DFT results

* otherwise H-terminated Si(001)-2×1, band of the antisymmetric deformation of SiH3 bonded to Si (4 modes per cell) at the reacting site after the step Si2H6(g) → SiH3* + SiH3* (at the two atoms of one dimer (bare Si and bare Si)), computational cell 2.4 nm² in area: rev-vdW-DF2 (remark: the product may have lower forms) harmonic wavenumber (intensity-weighted mean) 905 cm-1
* β-Ga2O3 [C2/m], interstitial C, charge +2, C1 symmetry, local vibrational mode: the 3rd highest of 3: RPBE at r²SCAN's lattice (remark: its lab check passed, but had no case like this; may lie within the host's longitudinal optical band) harmonic wavenumber 804 cm-1
* alpha-quartz silicon(IV) oxide, point defect C_i, charge 0, C1 symmetry, local vibrational mode: the 2nd highest of 2, an asymmetric Si-C-Si stretch, in a phonon gap: PBEsol at r²SCAN's lattice (remark: its lab check passed, but had no case like this) harmonic wavenumber 991 cm-1
* 4H-carborundum, F_C–B_C center, 4H polytype, charge +2, Cs symmetry, local vibrational mode: the 2nd highest of 2, in a phonon gap: PBEsol at r²SCAN's lattice (remark: its lab check passed, but had no case like this) harmonic wavenumber 707 cm-1
* beta-trisilicon tetranitride, Va_N–B_Si center, charge 0, Cs symmetry, local vibrational mode: the only one, mainly a stretch of N-B: HSE06 at r²SCAN's lattice (remark: may lie within the host's longitudinal optical band) harmonic wavenumber 1189 cm-1
* monoclinic HfO2 [P21/c], P on Hf's site, charge +1, C1 symmetry, local vibrational mode: the highest of 4: HSE06 at r²SCAN's lattice (remark: its lab check passed, but had no case like this) harmonic wavenumber 1055 cm-1
* AlN(10-10) surface with each top-layer Al capped by one NH2 and each top-layer N by one H, band of the bend of NH bonded to three Al (2 modes per cell) at the reacting site after the step N-H* + Hf(NEtMe)4 → N-Hf(NEtMe)3* + HNEtMe, computational cell 0.9 nm² in area: r²SCAN+rVV10 (remark: noisy force constants; the product may have lower forms) harmonic wavenumber (intensity-weighted mean) 1045 cm-1, harmonic wavenumber with D in place of H 797 cm-1
* ordered Hf0.5Zr0.5O2 [Pc], N_O–Ga_Hf center, polar orthorhombic phase, Hf and Zr in alternate (001) planes, charge +2, at a 4-fold site of O, C1 symmetry, local vibrational mode: the only one: r2SCAN meta-GGA (remark: its lab check passed, but had no case like this) harmonic wavenumber 945 cm-1, harmonic wavenumber (¹⁵N in place of ¹⁴N at the defect's N) 926 cm-1, harmonic wavenumber (¹⁸O in place of ¹⁶O at an O 1.43 Å from the defect's N) 932 cm-1
* TiN(111), with a full layer of O in the places of the next N, band of the symmetric Ti-O stretch of O bonded to three Ti (mixed with the motion of the slab's own bonds; the 2nd highest in wavenumber of 3 such; 11 modes per cell), 0.9 nm² cell: rev-vdW-DF2 (remark: such values missed their lab check in r2SCAN+rVV10; an idealized termination) harmonic wavenumber (intensity-weighted mean) 536 cm-1
* hydroxyl-terminated α-Al2O3(0001) (15.3 μ-OH/nm²), band of the O-H stretch of OH bonded to two Al (the lower in wavenumber of 2 such; 2 modes per cell) at the reacting site before the step O-H* + Hf(OMe)4 → O-Hf(OMe)3* + MeOH, computational cell 1.4 nm² in area: rev-vdW-DF2 (remark: such values missed their lab check in r2SCAN+rVV10) harmonic wavenumber (intensity-weighted mean) 3672 cm-1
* gaseous AlHI⁺, singlet, cation of: hydridoiodoaluminium: ωB97X-D3(BJ) harmonic wavenumber (mode 1 of 4 in ascending order) 396 cm-1, harmonic wavenumber (mode 2 of 4 in ascending order) 397 cm-1, harmonic wavenumber (mode 3 of 4 in ascending order) 454 cm-1, harmonic wavenumber (mode 4 of 4 in ascending order) 2098 cm-1
* (OH + H)/Ge(100)-(2×1) with one pair on every dimer and all pairs oriented alike along the row, band of the Ge-H stretch of GeH bonded to three Ge (one mode per cell) at the reacting site before the step O-H* + Hf(NMe2)4 → O-Hf(NMe2)3* + HNMe2, computational cell 1.3 nm² in area: r²SCAN+rVV10 harmonic wavenumber 2067 cm-1, anharmonic wavenumber (Morse estimate) 1987 cm-1, harmonic wavenumber with D in place of H 1472 cm-1